At the r2SCAN+rVV10//rev-vdW-DF2 level, scission of surface-bound SiHN(CH<sub>3</sub>)<sub>2</sub> into surface-bound N(CH<sub>3</sub>)<sub>2</sub> and SiH on Mo(111) (remark: not checked against measurements) shows a reaction energy (each species adsorbed separately) of -0.30 eV. According to rev-vdW-DF2, the decomposition of HCOOH* to CHOH* + O* on the (0001) surface of ruthenium precovered with ethylbenzene at 1.3 molecules per square nanometer (1.59 nm² cell, PhEt: ethylbenzene) (remark: not checked against measurements; an adsorbed state may be short-lived) has a reaction energy (each species adsorbed separately) of -0.49 eV.